Computed values

Formula; Symmetry; Method; Heat of formation [eV atom⁻¹]
monoclinic K3YF6 (potassium hexafluoroyttrate); P21/c, #14; vdW-DF2; -3.6
cubic GaNb4S8; F-43m, #216; optB88-vdW; -1.1